First-principles data

PBEsol+DMFT predicts that W2RuAl in Cmmm, no. 65 has a calculated VBM–CBM gap of 0.00 eV.
HSE06 predicts that ZrNbSb in I4/mmm, no. 139 (-2% (100) biaxial strain) has a calculated VBM–CBM gap of 0.00 eV.
r²SCAN0 gives ZnIn2SnO6 in R3, no. 146 (uniaxial strain ∥ [0001]: +1.2%) a calculated VBM–CBM gap of 4.07 eV.
HISS predicts that CaAu2 in Imma, no. 74 (using the CaZn2 cell parameters) has a calculated VBM–CBM gap of 0.00 eV.
HISS gives La2TiNbGe2 in P-4m2, no. 115 (+1% (001) biaxial strain) a calculated VBM–CBM gap of 0.00 eV.
LC-ωPBE gives AlSb in P42/mnm, no. 136 (uniaxial strain ∥ [110]: -1%) a calculated VBM–CBM gap of 5.33 eV. Measurements on unstrained AlSb (zincblende, F-43m) find a band gap of 1.58 eV (300 K).
HSE06 gives Ca2BiSb2 in Immm, no. 71 (+2.4% (100) biaxial strain) a calculated VBM–CBM gap of 0.00 eV.
WC predicts that Zr2Pd2Ag2InAl in P-4m2 has a calculated VBM–CBM gap of 0.00 eV.
Hartree-Fock gives LiLuAg2P2 in P-3m1 a calculated VBM–CBM gap of 5.63 eV.
HSE06+D3(BJ) gives S in C2221, no. 20 a calculated VBM–CBM gap of 2.70 eV. Measurements on S (native sulfur, Fddd) find a band gap of 2.6 eV (approximate).
HISS gives RbCd2BO3Br2 in R32, no. 155 a calculated VBM–CBM gap of 4.94 eV.
rVV10 predicts that TeSe2 in C2, no. 5 has a calculated VBM–CBM gap of 0.38 eV.
vdW-DF-C09 predicts that CaLaAuGa in F-43m has a calculated VBM–CBM gap of 0.00 eV.
vdW-DF3-opt2 gives ordered Cs0.5K0.5HS in Pm, no. 6 ((100) plane strained biaxially by +2%, remaining dimensions unchanged) a calculated VBM–CBM gap of 2.72 eV.
WC predicts that AgGaS2 in P3m1, no. 156 has a calculated VBM–CBM gap of 0.76 eV. Measurements on AgGaS2 (I-42d) find a band gap of 2.56 eV.
PBEsol predicts that CrNi2PtN in P4/mmm has a calculated VBM–CBM gap of 0.00 eV.